Simulation summary

crystal, space group, case, theory, remark, result
monoclinic Ni₂WTiSi₂, "P2₁/m, No. 11", at 10 GPa, r²SCAN, -, longest distance from W to its first shell of neighbours 3.180 Å; change in volume -4.032 %
monoclinic benzene (C6H6), P21/c, at 0.5 GPa, HSE06+D3, doubtful, hole mass (harmonic mean over directions) 2.333 m_e
orthorhombic InB₃N₂As₂, "Pmm2, No. 25", -, HSE06+D3, -, density 4.343 g/cm³; mean distance to the nearest neighbour 1.756 Å; lattice constant a 3.170 Å; lattice constant b 6.969 Å; lattice constant c 5.628 Å; mean distance from the In site to its 3 nearest neighbours 2.094 Å
tetragonal PtPdLa₂Ge₂N₂, "P4̄m2, No. 115", -, PBEsol, -, density of states within about 0.2 eV of the Fermi level 0.383 states/eV per atom
orthorhombic ordered CdS₀.₇₅Se₀.₂₅, "Pmn2₁, No. 31", -, PBEsol, -, energy of formation -0.60 eV per atom
rhombohedral GaRhCr₃V₃, "R3, No. 146", -, PBEsol, -, volume 12.6 Å³ per atom
rhombohedral CdNa₄As₂, "R3̄m, No. 166", -, DD-RSH-CAM, -, computed smallest direct gap 1.549 eV
Bi4SSe5, C2/m, -, r²SCAN, -, mean electron mass 0.19 electron masses
MnBeSe2, I-42d, -, PBEsol, not the ground state, energy of formation -0.46 eV per atom
tetragonal Au₅MgP, "P4/mmm, No. 123", -, MS-B86bl, -, volume 17.4 Å³ per atom
trigonal Zn₂ScCaGe₂, "P3̄m1, No. 164", -, r²SCAN, -, density 5.068 g/cm³; mean distance to the nearest neighbour 2.627 Å; lattice constant a 4.178 Å; lattice constant c 7.826 Å; mean distance from the Zn site to its 3 nearest neighbours 2.428 Å
trigonal Sn₆GeC₅, "P3m1, No. 156", -, r²SCAN, -, volume 18.4 Å³ per atom
monoclinic Co₂Ca₂N₃, "C2/m, No. 12", at 5 GPa, PBEsol, -, volume 11.8 Å³ per atom
orthorhombic MnRb₂Br₄, "Fmmm, No. 69", -1% uniaxial strain along [001], PBEsol+DMFT, -, largest lasting moment of a d shell in the paramagnet 4.853 μB; largest instantaneous moment of a d shell 4.867 μB
monoclinic C₂H₁₂F₆N₆Ti, "C2/m, No. 12", -, r2SCAN+D3(BJ), doubtful, hole mass (harmonic mean over directions) 2.282 m_e
C12O12Ru4S4, I-43m, -, rVV10, -, lowest optical phonon at the zone centre (negative if imaginary) 66.29 cm⁻¹